Calculations on Rb2S5 (space group P212121) with HSE06 yield a calculated energy gap of 2.73 eV.
With r2SCAN, we obtain for trigonal Ca2SiO4 (space group P-3m1) a heat of formation of -3.22 eV per atom. Experiment gives Ca2SiO4 (monoclinic, P21/c) a formation enthalpy of -2255.2 kJ/mol (298 K).